## Zr3C2Te (P63/mmc)
r2SCAN meta-GGA results
mass per unit volume: 7.17 g/cm^3
E_coh per atom: 6.78 eV/atom
DOS at E_F: 0.17 per eV per atom

## MoB2O6 (C2)
r2SCAN meta-GGA results
mass per unit volume: 3.14 g/cm^3
formation energy ΔE_cp relative to the most competing phases: 63 meV/atom
E_coh per atom: 6.17 eV/atom